Simulation summary

At the r2SCAN+rVV10 level, silica(001) (P41212) on top of CaPtO3(110) shows a separation work of 2.34 J/m2, a d_min (film–substrate) of 1.61 Å and an interface dipole of 0.17 eV.
At the r2SCAN+rVV10 level, titanium dioxide (112) (I41/amd) on top of Cu3VS4(100) shows a separation work of 0.40 J/m2 and an interface dipole of -0.27 eV.
At the r2SCAN+rVV10 level, potassium magnesium hydride (100) on top of lanthanum yttrium oxide (100) shows a separation work of 1.27 J/m2, a d_min (film–substrate) of 1.96 Å and an interface dipole of 0.03 eV.
At the r2SCAN+rVV10 level, nickel arsenide (10-11) on top of indium monosulfide (100) (remark: this method failed a lab check: work of separation) shows a separation work of 0.54 J/m2.